DFT results

| Crystal | Symmetry | Case | Functional | Remark | Result | observed |
|---|---|---|---|---|---|---|
| BaSi4O9 | Ama2 | - | r²SCAN | - | shear modulus 35 GPa; Young's modulus 85 GPa | - |
| Mg2TlSn2As5 | P1 | (101) surface | r²SCAN+rVV10 | may be polar | surface energy 0.78 J/m2 | - |
| Y2NiZn | Amm2 | - | r²SCAN | - | shear modulus 15 GPa; Young's modulus 43 GPa | - |
| Rb17Na6InAl8F48 | Immm | - | r²SCAN | - | depth of the self-trapped hole's level 3.53 eV; hole self-trapping energy 1.75 eV | - |
| Y2C3I | C2/m | - | rev-vdW-DF2 | - | density 4.97 g/cm³; energy above competing phases 33 meV/atom; states at Fermi level 0.26 per eV per atom | - |
| Tl8TiO6(2-1-13) | R-3 | - | r²SCAN+rVV10 | - | surface energy 0.32 J/m2 | - |
| GeS2 | Fd-3m | - | r²SCAN+rVV10 | - | density 3.93 g/cm³; energy above competing phases 126 meV/atom; cohesive energy 3.68 eV/atom | GeS2 (phase not stated): density = 3.09 g/cm³, cohesive energy = 3.63 eV per atom (heats of formation) |
| BaLa2Co2ThO8(101) | P4/mmm | - | r²SCAN | - | surface energy 0.91 J/m2 | - |
| BaLu2O4 | Pnma | - | r²SCAN | - | formation energy -3.58 eV/atom | - |
| LiRa2PO2N2 | Cmc21 | - | r²SCAN+rVV10 | - | density 7.32 g/cm³; energy above competing phases 0 meV/atom; cohesive energy 4.85 eV/atom | - |
| KMg2PTe | C2/m | - | r²SCAN | - | shear modulus 21 GPa; Young's modulus 51 GPa | - |
| AgGa(CO3)2 | R-3 | - | G0W0 with spin-orbit coupling | - | theoretical band gap 5.84 eV | - |
| Sr6SnO8 | Fm-3m | - | HSE | - | theoretical least direct gap 4.05 eV | - |
| PdHf8C4Br8 | P3m1 | - | GGA-PBEsol | - | density 8.89 g/cm³; energy above competing phases 139 meV/atom; states at Fermi level 0.16 per eV per atom | - |
| FeTa2N3 | P63/mmc | - | r²SCAN | - | density 12.37 g/cm³; energy above competing phases 160 meV/atom; cohesive energy 6.74 eV/atom; states at Fermi level 0.14 per eV per atom | - |
| CaRe9Ru50 | Pm | - | r²SCAN | - | volume 13.8 Å³/atom | - |
| BiIn2O3F3 | P21/c | - | a fit to the RPA's screening (on r²SCAN's bands) | - | inverse range of the screening 1.38 Å⁻¹ | - |
| Zr2O3(TeO3) | P21 | - | r²SCAN | - | formation energy -2.77 eV/atom | - |
| LiPt2Be | Fm-3m | - | r²SCAN | - | net magnetic moment 0.00 μB/atom | - |
| Hf3Cu2Sn | Cmcm | without spin polarization | r²SCAN | - | formation energy -0.14 eV/atom | - |
| Rb2TlPt3Ir3B7N7Te12 | P3 | - | r²SCAN+rVV10 | - | energy above competing phases 86 meV/atom | - |
| Ti3V2Re4Pd | P4/mmm | - | r²SCAN | - | formation energy -0.47 eV/atom | - |
| CsThRu4Si2P2(001) | P4/mmm | differently terminated | r²SCAN+rVV10 | - | surface energy 0.68 J/m2 | - |
| Na2Si2O5 | I-4 | - | r²SCAN | - | bulk modulus 37 GPa | - |
| Al2Si2O7 | P-1 | - | HSE | - | theoretical least direct gap 7.74 eV | - |
| KBaNiUO6 | P4/nmm | - | r²SCAN+U | - | largest atomic moment 1.10 μB; magnetisation 0.00 T; lead of parallel spins over the best other order -2 meV per magnetic atom | - |
| Zn2Mo3O8(10-10) | P63mc | - | r²SCAN+U | - | surface energy 1.93 J/m2 | - |
| Ti2Ta2SiB6 | P-6m2 | - | r²SCAN | - | net magnetic moment 0.00 μB/atom | - |
| La3Lu3MoSn2 | P-62m | - | r²SCAN | - | volume 29.6 Å³/atom | - |
| Rh2CoGe | Fm-3m | - | r²SCAN | - | largest atomic moment 2.05 μB; magnetisation 0.65 T; size of the spin polarisation at Fermi level 43 %; lead of parallel spins over the best other order 100 meV per magnetic atom | - |
| Ca9As2Se6 | Cmcm | - | HSE | - | theoretical band gap 1.99 eV | - |
| Sc3Mo4N8(10-10) | P63/mmc | - | r²SCAN | - | surface energy 2.03 J/m2 | - |